First-principles data

Formula  Space group  System  Method  Mean density of states in a window of roughly ±0.2 eV centred on E$_{F}$ [states/eV per atom]
Ti$_{2}$Se  P6$_{3}$/mmc  keeping the Zr$_{2}$Se lattice  r2SCAN+SOC  1.032